DFT results

With ωB97M-V//r²SCAN+rVV10, we obtain for the reaction Hf* + 4 F* + 2 HCOOH(g) → Hf vacancy + HfF2(HCOO)2(g) + 2 HF(g) at a top Hf atom (originally bonded to 6 F; already out on the surface, 6.3 Å from its lattice site) on fluorinated monoclinic HfO2(-111), with 18.3 F per nm² (in a rebuilt form of the surface, 1.31 nm² cell) (remark: r2SCAN+rVV10 missed its lab check on which materials etch; the surface has many rebuilt forms, and lower ones may exist; the surface is metastable, as it has a lower form) an energy change of the overall reaction per etched atom of 2.81 eV.